Calculated properties

crystal & space group & system & method & remark & result \\
\hline
bare (110)-oriented tungsten surface & - & ordered monolayer of the thiol C2H6S (R-SH → RS* + ½ H2, R = ethyl) & rev-vdW-DF2 & not checked against measurements; a small difference, which magnifies errors & grafting energy per additional molecule between grafting densities of 3.54 and 4.04 nm⁻² (negative = favourable) -2.1 eV; grafting energy per additional molecule between grafting densities of 4.04 and 4.72 nm⁻² (negative = favourable) -2.5 eV \\
elementary step CCCCC* → CCCC* + C* on NiAl(110) with mixed Al/Ni termination & - & - & optB88-vdW//rev-vdW-DF2 & the same calculation in rev-vdW-DF2 missed its lab check & energy barrier for the surface reaction from the adsorbed initial state 1.56 eV \\
β-phase Si$_{3}$N$_{4}$(0001) with 6.0 nm⁻² NH$_{2}$ and 6.0 nm⁻² NH, with 0.7 nm⁻² NH$_{2}$ exchanged for Br & - & reaction NH2(surface) + HBr(g) → Br(surface) + NH3(g), 1.50 nm² supercell & HSE06//r2SCAN+rVV10 & not checked against measurements & ΔE$_{r}$ averaged over coverage from 0 to this value -0.37 eV \\
monoclinic HfO$_{2}$ & P2$_{1}$/c & nearest-neighbor Sn$_{Hf}$–v$_{O}$ pair, charge -1, spin 1/2, on the O site with 3 Hf at a mean 2.08 Å, about C1 symmetry, nucleus: Hf with 6 O at 2.03 to 2.19 Å, 3.4 Å from the atom with the most spin & HSE06 hybrid DFT & - & Voronoi spin population of the atom 0.100 electrons; net s-electron spin within the atom's projector augmented-wave sphere 0.002 electrons; integrated p spin density inside the atomic PAW sphere 0.004 electrons; N$_{d}$↑ − N$_{d}$↓ in the atom's PAW sphere 0.042 electrons \\
α-cristobalite SiO$_{2}$(101) with a surface NH$_{2}$ density of 4.9 nm⁻² & - & reaction N-H* + InMe3 → N-InMe2* + CH4 (first ligand exchange), cell area 1.63 nm² & transition-state theory on HSE06-D3(BJ)//r2SCAN+rVV10 with a CCSD(T) cluster correction & r2SCAN+rVV10 missed its lab check on barriers; the surface is metastable, as it has a lower form & log_10 k(100 °C) for barrier crossing by the adsorbed reactant (k in s⁻¹) -6.1; log_10 k(200 °C) for barrier crossing by the adsorbed reactant (k in s⁻¹) -2.1; log_10 k(300 °C) for barrier crossing by the adsorbed reactant (k in s⁻¹) 0.5; log_10 k(400 °C) for barrier crossing by the adsorbed reactant (k in s⁻¹) 2.3 \\
cymene adsorbed on Ru(0001) & - & cymene: p-cymene & RPBE//rev-vdW-DF2 & the same calculation in rev-vdW-DF2 missed its lab check & chemisorption or physisorption energy (negative if bound) -0.12 eV; ΔE$_{form}$ (ref. CH$_{4}$(g) and H$_{2}$(g)) 9.88 eV \\
gaseous bis(acetylacetonato)platinum (Pt(acac)2) & - & O atom (bonded to C and Pt; one of 4 alike), isolated-molecule calculation & r2SCAN on r2SCAN+rVV10 geometries & - & O Bader charge (ground state) -1.09 e; O Bader charge (core-hole state, incl. hole charge) -0.68 e \\
N-decorated Σ5 (310)[001] symmetric tilt GB in face-centred cubic Rh & - & number of solute atoms per unit GB area = 1.09 nm⁻² & r2SCAN meta-GGA & this method missed its lab check & segregation energy at the most stable site, relative to the most stable site in bulk Rh (negative = bound) -1.34 eV \\
bare Si(100), with buckled dimers (p(2×2)) & - & S atom (bonded to 2 H, and to Si of the surface) of intact adsorbed H2S, coverage 0.85 per nm² & r2SCAN ΔSCF on r2SCAN+rVV10 geometries & not checked against measurements; at best metastable, as a reacted form is lower & S 2p3/2 core-level shift with respect to S bound to 2 H atoms in gaseous H$_{2}$S -0.65 eV; ΔBE_initial(S 2p3/2) vs. S bonded to 2 H in H$_{2}$S(g) 2.67 eV; final-state component ΔE$_{final}$ of the S 2p3/2 shift from S bonded to 2 H in H$_{2}$S gas -3.32 eV \\
the gas-phase dissociative ionization e⁻ + SnClI2 → SnClI + I⁺ + 2 e⁻ & - & - & B2GP-PLYP-D3(BJ)//ωB97X-D3(BJ) & not checked against measurements & thermodynamic threshold energy at 0 K 11.18 eV \\
N-terminated rock-salt TiN(111) barrier layer of 7 atomic planes between bcc W(110) leads & - & bottom-up layer order, 10:9:10 surface-cell ratio, up to 1.3% applied strain, close-packed rows parallel & r2SCAN meta-GGA & an idealized interface & d between underlying tungsten and TiN 1.25 Å; smallest tungsten-nitrogen distance between the lower W and the TiN 2.07 Å; smallest tungsten-titanium distance between the lower W and the TiN 2.92 Å \\
tetragonal (P42/nmc) HfO$_{2}$:Co with Co at a cation-site fraction of 6.25% and compensating V_O at an O-site fraction of 3.12% & - & fully relaxed Hf$_{30}$Co$_{2}$O$_{62}$ supercell, one special quasi-random structure & DFT-LDA & not checked against measurements; the tetragonal cell is distorted, and is tetragonal only on average; the gap is narrow, which makes responses unsure & average high-frequency dielectric constant ε$_{∞}$ 5.24 \\
P in place of one Si atom 0.5 Å below the Si/Ti-terminated C54-TiSi2(131) surface & - & axes a < b < c & rev-vdW-DF2 & this method missed its lab check on pure metals & substitutional impurity formation energy (μ_P set by gaseous PH$_{3}$ minus 3/2 H$_{2}$, μ_Si by bulk solid Si) -0.92 eV; impurity segregation energy, E(this site) − E(same site type 4.6 Å deep) -0.14 eV \\
MgO in the rock-salt structure & - & (111) film clamped to the lattice of NbN, space group R-3m, pseudocubic axes a ≤ b ≤ c, single domain at 0 K and fixed strain & r2SCAN+rVV10 with PBEsol's Born charges and ε∞ & not checked against measurements; r2SCAN+rVV10 misses the rise in permittivity seen in real (Be,Mg)O films & Tr(ε$_{static}$)/3 12.8; out-of-plane static dielectric constant 12.4; total (electronic + ionic) dielectric constant along a 12.8; static dielectric constant along b 12.8; ε$_{c}$(0) 12.8 \\
amorphous Al$_{2}$O$_{3}$ with 7.2 OH/nm² & - & reaction [C5H7O2]* + Hf(NMe2)4 → NMe2* + [C5H7O2]Hf(NMe2)3* (Hf(NMe2)4 = tetrakis(dimethylamido)hafnium) at a full inhibitor layer of acetylacetone (enol) (bound by Hacac + OH* → C5H7O2* + H2O; 3.6 per nm²), less one molecule per cell,, cell footprint 1.11 nm², gas pressure set to 10 Pa & transition-state theory on rev-vdW-DF2//r2SCAN+rVV10 & not checked against measurements; an unconfirmed saddle; one patch of a glass that a learned potential made; the product can fall back, so it assumes a further step that takes 1 s; the slab has a lower form; with estimated vibrations & log10 of the net rate per site in s⁻¹ at 150 °C, ignoring competing reactions -30.5; log10 of the net rate per site in s⁻¹ at 250 °C, ignoring competing reactions -27.2; log10 of the net rate per site in s⁻¹ at 350 °C, ignoring competing reactions -26.1 \\
CH$_{4}$(ads) → CH$_{3}$(ads) + H(ads) on Mo(110) with a preadsorbed CH$_{3}$ density of 5.3 nm⁻² & - & supercell area of 1.12 nm² & rev-vdW-DF2 & not checked against measurements & reaction energy with each species adsorbed separately 0.03 eV \\
BeO (wurtzite), Zn content 33.3% of cation sites & - & fully relaxed Be$_{32}$Zn$_{16}$O$_{48}$ supercell, one special quasi-random structure & HSE06 hybrid DFT & not checked against measurements & static dielectric constant perpendicular to c at fixed strain 8.14; κ$_{33}$ (static, fixed strain) 9.05; ε∞ (E ⊥ c) 3.23; high-frequency relative permittivity ε$_{∞}$ along c 3.30 \\
lone Y atom on a substrate-free pristine 1T-HfSe$_{2}$ single layer & - & - & RPBE on r2SCAN+rVV10 geometries & not checked against measurements; may not be converged; assumes that the spin changes freely & trans-sheet penetration energy barrier measured from the as-landed position 2.44 eV \\
orthorhombic Si$_{2}$N$_{2}$O & Cmc2$_{1}$ & nearest-neighbor N$_{O}$–v$_{O}$ pair, charge +2, spin 1/2, about Cs symmetry, nucleus: Si with 1 O at 1.62 Å and 3 N at 1.72 to 1.73 Å, 3.22 Å from the atom with the most spin, mean of 2 alike & r2SCAN on HSE06 geometries & - & Voronoi spin population of the atom 0.000 electrons \\
HfZrO4 & Pc & W on Hf's site, net spin 1 μB at charge +1 and 2 μB at charge 0 & r2SCAN meta-GGA & the host also self-traps holes; such barriers missed their lab check, and real ones can be far lower & hole capture barrier from Marcus theory (initial charge state 0) 1.08 eV \\
AlN(10-10), with one OH on each top Al and one H on each top N, after adsorbing 6.5 HF per nm² & - & 0.93 nm² supercell & r2SCAN+rVV10 & a rebuilt layer, which a real surface needn't reach; the starting surface has a lower form & VBM of the upper half of the slab vs. vacuum -5.49 eV; E$_{CBM}$ − E$_{vac}$ for the slab's top half -0.70 eV \\
intermediate in the gas-phase exchange of ligands between Ga(CH₃)₃ and AlCl₃ to give Ga(CH₃)₂Cl and Al(CH₃)Cl₂ & - & singlet state, old and new bonds both present & ωB97X-D3(BJ) & - & S − S(separated reactants) at 298 K and 1 bar -172.3 J/(mol K); r(Ga–Al) for the extra bond linking the two reactants 2.79 Å; Mayer bond order of the extra gallium–aluminum bond connecting the two reactant fragments 0.13; Hirshfeld charge of the first reactant fragment 0.18 e \\
hexagonal ZnO & P6$_{3}$mc & slip by 1/3[1$\bar{1}$00] on the (0001) plane, glide set, hole-doped to 10×10²⁰ h⁺/cm³ & r2SCAN meta-GGA & - & slip vector magnitude 1.868 Å \\
monoclinic ZrO2 & P21/c & interstitial O next to interstitial O, charge +2, C1 symmetry & PBEsol at r2SCAN's lattice & - & mean distance from O to 2 O neighbours (for the defect's O with the shorter distance to its nearest O) 1.506 Å; bond length O-O (the 2nd shortest at the defect) 1.470 Å \\